First-principles data

r2SCAN on r2SCAN+rVV10 geometries predicts that a surface Ru atom (bonded to 6 Al and 4 Ru, and to C and Pt of the adsorbate; 0.2 Å above the adsorbate-free surface's top heavy atom) beside reacted Pt(MeCp)Me3 (split into C8H12Pt (on Al and Ru), CH3 (on Al and Ru) and H (on Ru)) on bare, unpassivated (110) RuAl (adsorbed at an areal density of 1.00/nm²) (remark: other products may be lower) has a Bader charge on Ru in the ground state of -1.37 e and an atoms-in-molecules (AIM) charge on Ru with the core vacancy present and its charge counted of -1.28 e.
r2SCAN on r2SCAN+rVV10 geometries predicts that a surface Ru atom (bonded to 9 Ru, and to Cl of the adsorbate; level with the adsorbate-free surface's top heavy atom; one of 4 alike) beside intact adsorbed MoO2Cl2 on bare Ru(0001) surface (adsorbed at an areal density of 0.99/nm²) (remark: partly dissociated, with a bond stretched by over 18%; at best metastable, as a reacted form is lower) has a Bader charge on Ru in the ground state of 0.06 e and an atoms-in-molecules (AIM) charge on Ru with the core vacancy present and its charge counted of -0.21 e.